First-principles data

r²SCAN predicts that solute Ag atoms in Au (Fm-3m) (remark: this method missed its lab check on differences between solutes) has an equilibrium vacancy-mechanism diffusion activation energy Q, measured from its lowest-energy site of 0.98 eV. optB86b-vdW on r2SCAN geometries predicts that solute Ta atoms in W (Pm-3n) (remark: the same calculation in r2SCAN missed its lab check on differences between solutes) has an equilibrium vacancy-mechanism diffusion activation energy Q, measured from its lowest-energy site of 6.50 eV. RPBE on r2SCAN geometries gives solute Ca atoms in Zr (P63/mmc) (remark: the same calculation in r2SCAN missed its lab check on differences between solutes) an equilibrium vacancy-mechanism diffusion activation energy Q, measured from its lowest-energy site of 2.57 eV. RPBE on r2SCAN geometries gives solute Nb atoms in Hf (P63/mmc) (remark: the same calculation in r2SCAN missed its lab check on differences between solutes) an equilibrium vacancy-mechanism diffusion activation energy Q, measured from its lowest-energy site of 2.91 eV.